Simulation summary

compound & space group & system & theory & calculated E_g [eV] \\
\hline
SnPt2S6 & P-31m & -2% biaxial strain in the (0001) plane & HSE06@PBE & 1.83 \\
VW2Ge3Si3 & Cm & -4.5% biaxial strain in the (001) plane, other dimensions held & SCAN & 0.00 \\
ordered Sc0.625Al0.375N & R-3m & at 4 GPa & PBE0 & 2.13 \\
K2PbPBr & Cmmm & - & PW91 & 0.00 \\